First-principles data

[LDA] BaCrLi₂O₄ (space group No. 121), ↑↓↑↓ spin order: largest on-site spin moment = 1.663 μ_B, magnetic energy difference ΔE vs. the FM-start calculation = -0.992 meV per Cr atom